First-principles data

KNO2 [Cm] by r²SCAN → second-order elastic constant C46 3.4 GPa
Bi2MnPdO6 [R3, #146] by r²SCAN+U and HSE06 → second-order elastic constant C11 196 GPa, second-order elastic constant C12 121 GPa, second-order elastic constant C13 67.1 GPa, second-order elastic constant C33 131 GPa, second-order elastic constant C44 52.9 GPa, second-order elastic constant C14 4.1 GPa
AgCuCdSiSe4 [I-4, #82] by r²SCAN → second-order elastic constant C16 -0.7 GPa
Al4(P2S6)3 [C2, #5] by r²SCAN+rVV10 and r²SCAN → second-order elastic constant C46 -1.8 GPa
KSbB2O6 [Cc, #9] by r²SCAN → second-order elastic constant C46 36.0 GPa
β-AgVO3 [Cm, #8] by r²SCAN → second-order elastic constant C46 8.9 GPa
Sr4O(SeO3)Se2 [Pm, #6] by r²SCAN → second-order elastic constant C11 108 GPa, second-order elastic constant C12 29.1 GPa, second-order elastic constant C13 27.9 GPa, second-order elastic constant C22 87.3 GPa, second-order elastic constant C23 46.2 GPa, second-order elastic constant C33 65.8 GPa
CaAlSiO4(OH) [P2_12_12_1, #19] by r²SCAN → second-order elastic constant C11 280 GPa, second-order elastic constant C12 59.9 GPa, second-order elastic constant C13 89.4 GPa, second-order elastic constant C22 248 GPa, second-order elastic constant C23 84.9 GPa, second-order elastic constant C33 346 GPa